Calculated properties

When an N atom (in C12H31N4W; bonded to C and W; N-C 1.43 Å, N-W 1.76 Å) of reacted W(NtBu)2(NMe2)2 (turned into C12H31N4W (with H from the slab, on O)) on α-quartz SiO2(0001) with 9.7 geminal silanols per nm² (coverage 0.70 per nm²) is calculated with PBEsol ΔSCF on r2SCAN+rVV10 geometries (remark: not checked against measurements; other products may be lower), the core-level N 1s binding-energy shift (relative to N bonded to C and W in gaseous W(NtBu)2(NMe2)2) is -0.05 eV.